Simulation summary

LDA run on Sn7C [P-43m] finished: lowest optical phonon at the zone centre (negative if imaginary) = 47.12 cm⁻¹
PET-OMat-S (machine-learned potential) run on SnGe2N4 [Imma], +1.5% biaxial strain in the (010) plane finished: energy relative to the unstrained cell = 7.005 meV/atom, mean in-plane stress, positive in tension = 6.431 GPa
PBEsol run on GaAgPtPd [I4/mmm, tetragonal], ε_biax = -1% in the (001) plane finished: volume = 14.9 Å³/atom
HSE06 run on SnCuY₃S₇ [P6₃, hexagonal] finished: formation energy = -1.63 eV/atom
HSE06 run on Ca2Mn3AgGe4 [C222] finished: density of states within about 0.4 eV of the Fermi level = 0.260 states/eV per atom, spin polarisation near the Fermi level = -25.25 %, largest spin moment on one atom = 4.389 μB, energy of mixing from CaAg2Ge2 and CaMn2Ge2 in the I4/mmm structure = -15.24 meV/atom
HSE06 run on PbSb₂SnO₆ [R3, rhombohedral] finished: electron effective mass = 0.42 m_e
LDA run on Rb2Na2HfTe4 [C222] finished: volume = 38.0 Å³/atom
rVV10 run on Ga₃InTe₂Se₂ [R3m, rhombohedral], ε_biax = +0.5% in the (0001) plane (remark: without LO-TO splitting) finished: highest zone-center phonon = 263 cm-1
r2SCAN run on ZnZr₂N [P6₃/mmc, hexagonal] finished: density of states within about 0.2 eV of the Fermi level = 0.396 states/eV per atom
r2SCAN run on ZnSn₂O₃ [C2/m, monoclinic] finished: density = 5.827 g/cm³, mean distance to the nearest neighbour = 2.006 Å, lattice constant a = 6.406 Å, lattice constant b = 11.34 Å, lattice constant c = 5.568 Å, β of the conventional cell = 98.73 °
HSE06 run on YCuIn [P63/mmc], on the lattice of ScCuIn finished: density of states within about 0.2 eV of the Fermi level = 0.468 states/eV per atom
PBEsol run on HfWPtS6 [P3m1] finished: density of states within about 0.2 eV of the Fermi level = 0.184 states/eV per atom
LDA run on SnCuS₃ [R3̄, rhombohedral] (remark: doubtful: it relaxed to a cell whose proportions differ from the given one's by over 8%) finished: lowest optical phonon at the zone centre (negative if imaginary) = 36.43 cm⁻¹
r2SCAN run on anti-NiAs-type NbN, uniaxial strain ∥ [11̄00]: +1.5% finished: lowest optical phonon at the zone centre (negative if imaginary) = 166.0 cm⁻¹
evGW@r2SCAN run on LiAl2NbO6 [R3] finished: theoretical band gap = 6.58 eV
TM run on SnAlSc₆C₂ [Fm3̄m, cubic] finished: formation energy = -0.77 eV/atom
PBEsol run on Ga2In4N3As3 [Pmm2] finished: lowest optical phonon at the zone centre (negative if imaginary) = 39.81 cm⁻¹
r2SCAN run on SrCa3Ag6In2 [Pm] finished: volume = 24.7 Å³/atom
PBEsol run on Co3Al2Ge2 [Immm], -0.5% biaxial strain in the (100) plane (remark: without LO-TO splitting) finished: highest zone-center phonon = 397 cm-1
PET-OMat-S (machine-learned potential) run on CdLiPTe₄ [I4̄, tetragonal], uniaxial strain ∥ [110]: -1.6% (remark: without LO-TO splitting) finished: highest zone-center phonon = 340 cm-1
r2SCAN run on Na2In2S3Se [C2] finished: hole mass (harmonic mean over directions) = 0.685 m_e
HSE06 run on Al₂Mg₆Ba [P4/mmm, tetragonal] finished: volume = 25.3 Å³/atom
r2SCAN+D3(BJ)-ATM run on TiZrGe₂O₈ [C222, orthorhombic] finished: formation energy = -2.59 eV/atom
r2SCAN run on AgBa₂Si [R3m, rhombohedral] finished: theoretical band gap = 0.00 eV